Computed values

gas-phase dissociation SiH2(NEt2)⁻ → SiH2 + NEt2⁻ by ωB97M-V//ωB97X-D3(BJ) (remark: not checked against measurements) -> dissociation energy at 0 K 3.32 eV
the gas-phase dissociation 2-C5F8⁻ → C2F5⁻ + CF3CC, parent molecule: octafluoro-2-pentyne by ωB97M-V//ωB97X-D3(BJ) (remark: not checked against measurements) -> dissociation energy at 0 K 4.48 eV
gas-phase decomposition of the B(NH₂)₂⁻ anion to NH₂⁻ and neutral B(NH₂) by ωB97M-V//ωB97X-D3(BJ) (remark: not checked against measurements) -> dissociation energy at 0 K 3.20 eV
the gas-phase dissociation ZrF2Cl2⁺ → ZrF2Cl + Cl⁺ by ωB97M-V//ωB97X-D3(BJ) (remark: not checked against measurements) -> dissociation energy at 0 K 6.59 eV
HfCl₂Br⁺ + Br dissociation pathway of isolated HfCl₂Br₂⁺ by ωB97M-V//ωB97X-D3(BJ) (remark: not checked against measurements) -> dissociation energy at 0 K 1.62 eV
the gas-phase dissociation PH2(NMe2)⁺ → PH2⁺ + NMe2 by ωB97M-V//ωB97X-D3(BJ) (remark: not checked against measurements) -> dissociation energy at 0 K 4.67 eV
gas-phase dissociation Ta(NtBu)(NEtMe)3⁺ → Ta(NEtMe)3 + NtBu⁺ (rearranged) by ωB97M-V//ωB97X-D3(BJ) (remark: not checked against measurements) -> dissociation energy at 0 K 5.24 eV
the gas-phase dissociation SnH(OMe)⁻ → SnH⁻ + OCH3 by ωB97M-V//ωB97X-D3(BJ) (remark: not checked against measurements) -> dissociation energy at 0 K 3.02 eV
gas-phase dissociation SiHMe2⁺ → SiMe2 + H⁺ by ωB97M-V//ωB97X-D3(BJ) (remark: not checked against measurements) -> dissociation energy at 0 K 9.56 eV
gas-phase fragmentation of the SiFBrI₂⁻ anion to SiFBrI⁻ and atomic iodine by ωB97M-V//ωB97X-D3(BJ) (remark: not checked against measurements) -> dissociation energy at 0 K 1.38 eV
gas-phase dissociation TaF4(SMe)⁻ → TaF4 + SMe⁻ by ωB97M-V//ωB97X-D3(BJ) (remark: not checked against measurements) -> dissociation energy at 0 K 2.85 eV
reaction Mo(CF₃)Cl₅⁺(g, rearranged) → Mo(CF₃)Cl₄(g) + Cl⁺(g) by ωB97M-V//ωB97X-D3(BJ) (remark: not checked against measurements) -> dissociation energy at 0 K 7.31 eV
gas-phase dissociation SnCl2(OtBu)⁻ → SnCl2 + OtBu⁻ by ωB97M-V//ωB97X-D3(BJ) (remark: not checked against measurements) -> dissociation energy at 0 K 3.40 eV
reaction RuBr(CO)₄⁺(g) → RuBr(CO)₃(g) + CO⁺(g) by ωB97M-V//ωB97X-D3(BJ) (remark: not checked against measurements) -> dissociation energy at 0 K 7.64 eV
the gas-phase dissociation Mo(OH)⁺ → Mo⁺ + OH by ωB97M-V//ωB97X-D3(BJ) (remark: not checked against measurements) -> dissociation energy at 0 K 3.14 eV
gas-phase dissociation GaH3(PMe3)⁺ (in loosely held pieces) → GaH2(PMe3)⁺ + H by ωB97M-V//ωB97X-D3(BJ) (remark: not checked against measurements) -> dissociation energy at 0 K 1.12 eV
OH neutral loss (Mn(OH)₂⁻ → Mn(OH)⁻, gas phase) by ωB97M-V//ωB97X-D3(BJ) (remark: not checked against measurements) -> dissociation energy at 0 K 4.15 eV
gas-phase dissociation Ru(dmbd)⁺ → Ru + dmbd⁺, dmbd: 2,3-dimethylbutadiene by ωB97M-V//ωB97X-D3(BJ) (remark: not checked against measurements; unsure, as CCSD(T) disagrees; an atom's spin-orbit lowering may be too small) -> dissociation energy at 0 K 4.71 eV
the gas-phase dissociation CrOF2⁻ → CrF2⁻ + O by ωB97M-V//ωB97X-D3(BJ) (remark: not checked against measurements; unsure, as CCSD(T) disagrees) -> dissociation energy at 0 K 5.50 eV
gas-phase dissociation IrMeCl⁺ → IrMe + Cl⁺ by ωB97M-V//ωB97X-D3(BJ) (remark: not checked against measurements) -> dissociation energy at 0 K 7.71 eV
gas-phase dissociation AlMe2(NEt2)⁻ → AlMe(NEt2)⁻ + CH3 by ωB97M-V//ωB97X-D3(BJ) (remark: not checked against measurements; the ion is at best metastable) -> dissociation energy at 0 K 2.27 eV
the gas-phase dissociation CH2FCHF2⁺ → CHF2CHF⁺ + H, parent molecule: 1,1,2-trifluoroethane by ωB97M-V//ωB97X-D3(BJ) (remark: not checked against measurements) -> dissociation energy at 0 K 2.08 eV
the gas-phase dissociation OsO2F⁻ → OsO2 + F⁻ by ωB97M-V//ωB97X-D3(BJ) (remark: not checked against measurements) -> dissociation energy at 0 K 4.32 eV
gas-phase elimination of an atomic chlorine anion from GeClBr₂⁻ to leave GeBr₂ by ωB97M-V//ωB97X-D3(BJ) (remark: not checked against measurements) -> dissociation energy at 0 K 2.29 eV
gas-phase fragmentation of the IrF₃Cl⁻ anion to IrF₂Cl⁻ and atomic fluorine by ωB97M-V//ωB97X-D3(BJ) (remark: not checked against measurements; a ground state's spin is unsure) -> dissociation energy at 0 K 4.64 eV
gas-phase dissociation CuH(acac)⁺ (rearranged) → CuH + acac⁺ (rearranged), acac: acetylacetonato by ωB97M-V//ωB97X-D3(BJ) (remark: not checked against measurements) -> dissociation energy at 0 K 4.49 eV
gas-phase dissociation GeMe(CF3)⁺ → Ge(CF3) + CH3⁺ by ωB97M-V//ωB97X-D3(BJ) (remark: not checked against measurements) -> dissociation energy at 0 K 3.71 eV
GaH(AsH₃)⁺ → H⁺ + Ga(AsH₃) in the gas phase by ωB97M-V//ωB97X-D3(BJ) (remark: not checked against measurements) -> dissociation energy at 0 K 8.86 eV
the gas-phase dissociation GeClI3⁺ → GeClI2 + I⁺ by ωB97M-V//ωB97X-D3(BJ) (remark: not checked against measurements) -> dissociation energy at 0 K 3.23 eV
the gas-phase dissociation GaCl3(AsH3)⁺ (in loosely held pieces) → GaCl3 + AsH3⁺ by ωB97M-V//ωB97X-D3(BJ) (remark: not checked against measurements; DFT may falsely share the charge between the ion's pieces) -> dissociation energy at 0 K 0.63 eV
gas-phase elimination of an atomic sulfur anion from MoSCl⁻ to leave MoCl by ωB97M-V//ωB97X-D3(BJ) (remark: not checked against measurements; unsure, as CCSD(T) disagrees) -> dissociation energy at 0 K 4.16 eV
gas-phase dissociation Ru(CO)3(py)⁻ → Ru(CO)2(py)⁻ + CO, py: pyridine by ωB97M-V//ωB97X-D3(BJ) (remark: not checked against measurements) -> dissociation energy at 0 K 1.46 eV